Simulation summary

compound & space group & system & theory & density of electronic states g(E) within roughly 0.4 eV on either side of the Fermi level [states/eV per atom] \\
\hline
TiW7 & P4/mmm & Hf substituting for Ti, 1 in 4 & HISS & 0.332 \\